Simulation summary

When the (11-20) surface plane of Ti3Cu4Al2 [P-3m1, no. 164] (film thickness 6.4 Å) is calculated with DFT-HSE06, the net magnetic moment is 0.39 μB/atom.
When Mg2Cd2S3Te [R3m] is calculated with DD-r2SCANH, the calculated widest gap near the Fermi level is 2.035 eV and the calculated gap between filled and empty levels is 2.035 eV.
We ran DFT-r2SCAN on a lead substitutional on gallium (PbGa) in Zn2GaNO2 [Cmc21, no. 36] (1 in every 6 substituted) and found that its substitution energy is 3.93 eV.
We ran DFT-PBEsol on Zr6CuTe2 [P-62m, no. 189] and found that its elastic constant C33 is 177.9 GPa, its elastic constant C44 is 67.83 GPa, its Poisson's ratio (Hill average) is 0.287, its longitudinal speed of sound in a polycrystal is 5.167 km/s, its transverse speed of sound in a polycrystal is 2.824 km/s and its elastic Debye temperature is 340.8 K.
We ran rVV10 on a two-dimensional crystal of gamma-palladium(II) chloride [P21/c, no. 14] (number of layers: 1) and found that its mean electron effective mass is 0.88 m_e.
When a tin substitutional on copper (SnCu) in cupric oxide (CuO) [P42/mmc, no. 131] (1 in every 16 substituted) is calculated with r2SCAN+rVV10, the substitution energy is -0.29 eV.
We ran DD-RSH-CAM on a titanium substitutional on nickel (TiNi) in Ba3NiO4 [R-3c, no. 167] (1 in every 4 substituted) and found that its calculated gap between filled and empty levels is 1.383 eV, its net spin moment of the cell is 6 μB and its largest spin moment on one atom is 1.789 μB.
When a phosphorus substitutional on germanium (PGe) (site 3 of 5) in Ge5Si2C [Pm, no. 6] (1 in every 20 substituted) is calculated with HISS, the density of states within about 0.4 eV of the Fermi level is 0.053 states/eV per atom.
When the (100) surface plane of Ag2SbF8 [C2/m, no. 12] (film thickness 10.0 Å) is calculated with BEEF-vdW, the work function is 7.30 eV.
When a cobalt substitutional on silicon (CoSi) in α-iron disilicide (1 in every 16 substituted) is calculated with AM05, the density of states within about 0.4 eV of the Fermi level is 0.480 states/eV per atom, the spin polarisation near the Fermi level is -4.08 %, the net spin moment of the cell is 0.510 μB and the largest spin moment on one atom is 0.371 μB.
When a neutral zinc antisite on the titanium site (ZnTi) (next to 3 N) in Ti3ZnCN [P-3m1, no. 164] (simulation box of 48 atoms) is calculated with DFT-r2SCAN, the mean outward shift of the defect site's first shell of neighbours is 0.052 Å and the largest shift of a host atom is 0.186 Å.
We ran DFT-r2SCAN on the (100) surface plane of Nb2PdSi2 [P4/mbm, no. 127] (film thickness 12.8 Å) and found that its density of states within about 0.2 eV of the Fermi level is 0.661 states/eV per atom.
We ran DFT-PBEsol on the (100) surface of MgAg2GeSe4 [I-4] (5.9 Å film) and found that its ionization energy is 5.59 eV.
We ran DFT-r2SCAN on In3Al2As5 [I-4m2, no. 119] and found that its lattice constant a is 4.190 Å and its lattice constant c is 29.74 Å.
We ran DFT-HSE06 on BaMg6Au4 [P-6m2, no. 187] and found that its density of states within about 0.4 eV of the Fermi level is 0.386 states/eV per atom.
When the (100) surface plane of Fe2Pd8Al [C2/m, no. 12] (film thickness 13.2 Å) is calculated with DFT-HSE06, the density of states within about 0.2 eV of the Fermi level is 0.295 states/eV per atom, the spin polarisation near the Fermi level is -25.58 % and the largest spin moment on one atom is 3.784 μB.